Task: estimate the RPBE result for Mo2Ru3 (space group R-3m).
Answer: electronic density of states near the Fermi level (within about 0.2 eV) 1.280 states/eV per atom

Q: What does DFT-PBE give for TaPtS4 (space group #10)?
A: The electronic density of states near the Fermi level (within about 0.2 eV) is 0.553 states/eV per atom.

Q: What does r2SCAN+rVV10 give for VPt2S6 (space group #12) (lattice parameters set to VPt2Se6 values)?
A: The electronic density of states near the Fermi level (within about 0.2 eV) is 0.449 states/eV per atom, the near-EF spin polarization is 52.23 % and the maximum atom-resolved spin moment is 1.558 μB.

Task: estimate the DFT (r2SCAN) result for LiRh (space group #187) (-3% biaxial strain parallel to (0001)).
Answer: electronic density of states near the Fermi level (within about 0.2 eV) 0.634 states/eV per atom, average vF 5.138 10⁵ m/s, energy difference ΔE with respect to the unstrained lattice 35.83 meV per atom and average in-plane stress (σxx + σyy)/2 (tensile > 0) -15.04 GPa

Task: estimate the DFT (r2SCAN) result for NbTiCr2N2 (space group #99) (remark: doubtful: the average over energy may be far from the value at the Fermi level itself, and can even change the other way).
Answer: electronic density of states near the Fermi level (within about 0.2 eV) 0.375 states/eV per atom

Task: estimate the DFT (r2SCAN) result for SnBi2P2I2 (space group R3m) (at 6 GPa).
Answer: electronic density of states near the Fermi level (within about 0.2 eV) 0.435 states/eV per atom

Q: What does DFT-PBEsol give for Sn7C (space group P-43m) (-4.5% biaxial strain in the (001) plane)?
A: The electronic density of states near the Fermi level (within about 0.2 eV) is 0.347 states/eV per atom, the energy difference ΔE with respect to the unstrained lattice is 18.69 meV per atom and the average in-plane stress (σxx + σyy)/2 (tensile > 0) is -2.320 GPa.

Q: What does PBE+D3(BJ) give for ordered SnS1.5Se0.5 (space group #156) (at p = 1.5 GPa) (remark: doubtful)?
A: The electronic density of states near the Fermi level (within about 0.2 eV) is 0.357 states/eV per atom.

Q: What does DFT-PBEsol give for ZrTaSiGe (space group Pm)?
A: The electronic density of states near the Fermi level (within about 0.2 eV) is 0.476 states/eV per atom.

Task: estimate the DFT-PBEsol result for TiPtCo2Si4 (space group Pm).
Answer: electronic density of states near the Fermi level (within about 0.2 eV) 0.522 states/eV per atom

Q: What does SCAN give for TaMoS2Te2 (space group #187) (under uniaxial strain of +0.8% in the [0001] direction)?
A: The electronic density of states near the Fermi level (within about 0.2 eV) is 0.681 states/eV per atom.

Q: What does DFT-PBE give for TaAg3 (space group #221) (under uniaxial strain of +3% in the [111] direction)?
A: The electronic density of states near the Fermi level (within about 0.2 eV) is 1.901 states/eV per atom and the σ (uniaxial, tension positive) is 3.357 GPa.

Q: What does DFT-PBEsol give for B2 ScAl?
A: The electronic density of states near the Fermi level (within about 0.2 eV) is 0.399 states/eV per atom and the average vF is 4.537 10⁵ m/s.

Q: What does DFT-PBE give for a two-dimensional crystal of MoTeSe (lattice parameters set to SnTeSe values)?
A: The electronic density of states near the Fermi level (within about 0.2 eV) is 0.892 states/eV per atom, the near-EF spin polarization is 69.00 % and the maximum atom-resolved spin moment is 1.830 μB.

Task: estimate the DFT (LDA) result for Ba2BiNbO6 (space group P4/mmm) (at 12 GPa) (remark: doubtful).
Answer: electronic density of states near the Fermi level (within about 0.2 eV) 0.171 states/eV per atom

Task: estimate the LAK result for Pb2HfRuO6 (space group P4/mmm) (at 5 GPa).
Answer: electronic density of states near the Fermi level (within about 0.2 eV) 0.208 states/eV per atom, near-EF spin polarization -91.41 % and maximum atom-resolved spin moment 1.404 μB